First-principles data

Compound, Space group, System, Functional, Result
tetragonal Al₂SeSi, I-42d, -, MACE-MPA-0 (machine-learned potential), shear modulus (Hill average) 25.12 GPa; Young's modulus (Hill average) 67.54 GPa; elastic constant C11 92.11 GPa; elastic constant C12 64.06 GPa; elastic constant C13 59.23 GPa; elastic constant C33 101.9 GPa
orthorhombic BaGa₂Ni, Cmcm, "Ag replacing Ni (AgNi), 1 in every 8 substituted", r2SCAN, density of states within about 0.4 eV of the Fermi level 0.528 states/eV per atom